Within HSE06, N on Si's site with added H near the interface of nitrided SiO2 on 4H-SiC(11-20) (2.3 Å into the 4H-SiC from interface 1) (remark: one site in one model; includes a wider rearrangement of the stack; the passivant doesn't stay bonded at the defect; not checked against measurements) is found to have a ΔEb (positive if bound) with respect to H_i 6.8 Å deep in the 4H-SiC, EF at midgap(4H-SiC) of 2.95 eV and an Eb (positive = bound) vs. H_i at 6.8 Å depth in 4H-SiC, EF = E_CBM of 4H-SiC of 2.08 eV.